Calculated properties

At the HSE06 level, a sodium atom occupying a strontium lattice site (Na_Sr) in PdSr2Ba (Cmcm) (1 in 12) shows a substitution energy of 0.28 eV.
According to PET-MAD-S 1.6 (machine-learned potential), a molybdenum atom occupying a zirconium lattice site (Mo_Zr) in Cu5Zr (P6/mmm) (1 in 6) has a substitution energy of 2.69 eV.
At the r²SCAN+SOC level, a boron atom occupying a carbon lattice site (B_C) (site 2 of 2) in Ti4C3O (Cmmm) (1 in 12) (remark: doubtful: it includes the strain energy of another functional's geometry) shows a substitution energy of 0.99 eV.
At the optB88-vdW level, a platinum atom occupying a calcium lattice site (Pt_Ca) in CaGe2O5 (P-1) (1 in 4) (remark: doubtful: it includes the strain energy of another functional's geometry) shows a substitution energy of 8.67 eV.